pristine ruthenium (0001) substrate, N atom (in C6H18HfN3; bonded to 2 C and Hf, and to Ru of the surface; one of 2 alike) of the adsorbed product of the step Hf(NMe2)4 → Hf(NMe2)3* + NMe2*, surface coverage 0.99 nm⁻²
functional: RPBE ΔSCF on r2SCAN+rVV10 geometries
remark: its lab check passed, but had no case like this; the product may have lower forms
Fermi-referenced N 1s XPS binding energy calibrated to a single measured peak: 398.62 eV

α-cristobalite SiO2(101) with 4.9 Q³ silanols/nm², N atom (in H4NSi; bonded to 2 H and Si; accepting an H bond from O) of the adsorbed product of the step O-SiH2(NEt2)* + NH3 → O-SiH2(NH2)* + HNEt2 (earlier: SiH2(NEt2)2 binds at O-H and loses NEt2 as HNEt2), surface coverage 0.61 nm⁻²
functional: PBEsol ΔSCF on r2SCAN+rVV10 geometries
remark: its lab check passed, but had no case like this; the product may have lower forms
N 1s core-level binding energy (CLBE, from the surface's pre-adsorption vacuum level, aligned to one measured peak): 404.91 eV